First-principles data

Ge, N–Si defect pair (N_Ge–Si_Ge), at the measured lattice, charge 0, spin 1/2, about Cs symmetry, nucleus: Ge with 4 Ge at 2.45 Å, 6.17 Å from the atom with the most spin, mean of 2 alike
functional: PBEsol on HSE06 geometries
remark: the isotropic part lacks core polarization
a_iso(⁷³Ge): -7.83 MHz
⁷³Ge axial hyperfine parameter b (defined by A∥ = a + 2b): -0.86 MHz

rutile GeO₂ (P4₂/mnm), Hg-for-Ge substitution (Hg_Ge), charge 0, spin 1, about D2h symmetry, nucleus: Ge with 6 O at 1.84 to 1.93 Å, 2.95 Å from the atom with the most spin, mean of 2 alike
functional: HSE06 hybrid DFT
remark: the isotropic part lacks core polarization
a_iso(⁷³Ge): 6.27 MHz
⁷³Ge axial hyperfine parameter b (defined by A∥ = a + 2b): -0.05 MHz